Computed values

Sc2In2N (R-3m) by r2SCAN+rVV10 → magnetization M 0.0 μB/atom
Ta2V3Ru (P-3m1) by r2SCAN+rVV10 → magnetization M 0.0 μB/atom
Dy5Se4 (R-3m) by r2SCAN+rVV10 → incompressibility 79 GPa
hydroxyl topaz (Al2SiO4(OH)2) (Pna2_1) by DFT (r2SCAN) → E_ST (hole) 1.052 eV, ε_STH − ε_VBM 2.55 eV
stibioclaudetite (SbAsO3) by evGW0 → calculated E_g 5.5 eV
YSb15Br48 (Cm) by HSE06+D3 → calculated E_g 3.5 eV
BaSiN2 (Cmce) by DFT (r2SCAN) → energy separation to the next conduction band at the CBM 0.36 eV, smallest energy separation to the next band among states near the valence band maximum 0.19 eV, hole effective mass in the lightest direction 0.67 m₀, effective hole mass m_h* along the direction of largest mass 5.56 m₀, abs(E_v↑ − E_v↓) 0.00 eV, energy separation between the highest and second-highest valence bands at the VBM k-point 0.38 eV
MgCo6P4 (P-6m2) by DFT (r2SCAN) (remark: the magnetic order is undecided) → magnetization M 0.2 μB/atom
Th2Cu2Tl (Cmmm) by DFT (r2SCAN) → modulus of rigidity 31 GPa, Young's modulus (Y) 82 GPa
La2SnO (P4/nmm) by hybrid DFT (HSE06) → calculated E_g 0.0 eV
Ga3O3N (R-3m) by an optimally tuned hybrid (PBE-based, with a spin-orbit correction) → calculated smallest vertical gap minus fundamental gap at the optimally tuned hybrid level 0.00 eV
BaLaSi2 (Cmcm) by DFT (r2SCAN) → volumetric mass density 4.65 g/cm^3, decomposition energy (negative if stable) -19 meV per atom, E_coh 4.51 eV per atom, density of states at the Fermi energy 0.20 per eV per atom
Ba2Y(BO3)2Cl (P21/m) by r2SCAN+U ΔSCF, scaled to measurement → estimated lowest 4f→5d absorption energy of Ce³⁺ 3.30 eV
Al5Sb3Te3 (121) surface (Pmm2) by DFT (r2SCAN) → surface energy per unit area 0.6 J m-2
Zr4N5 (I4/m) by DFT (r2SCAN) → incompressibility 211 GPa
LiNbO3-type zinc tin trioxide by DFT-PBEsol → volume 11 Å³/atom